Computed values

We ran LDA on SrTiO₃ (perovskite) ((111) film, +2% epitaxial strain, P1 phase, pseudocubic setting a ≤ b ≤ c) (remark: the same calculation in r2SCAN+rVV10 missed its lab check; functionals give different space groups; the cell is polar, so this may be a frozen ferroelectric's response; r2SCAN+rVV10 missed a lab check of how strain shifts anatase's soft mode; omits the quantum motion that keeps real SrTiO3 non-polar) and found that its soft-mode frequency (E ∥ a) is 52 cm-1, its frequency of the soft mode polarized along b is 40 cm-1, its soft-mode frequency ωs in the c direction is 40 cm-1, its fractional soft-mode contribution to ε_ion along a is 0.29, its ratio of the soft-mode dielectric strength to the ionic permittivity along b is 0.61 and its relative weight of the soft mode in the phonon part of the permittivity (E ∥ c) is 0.51.